| Compound | System | Functional | Remark | ¹¹⁵In NMR quadrupolar coupling parameter C_Q [MHz] |
|---|---|---|---|---|
| InGaZnO4 in a low-density amorphous state at 5.24 g/cm³ | In atom (bonded to 5 O; 2.74 Å from the defect) at interstitial H (charge +1; as a hydroxyl; nearest metals Zn at 2.6 Å, In at 2.6 Å, In at 2.7 Å, Zn at 2.9 Å and Zn at 3.1 Å) | LAK on r²SCAN geometries | such values missed their lab check, which had only other elements; a learned potential made the glass | 244 |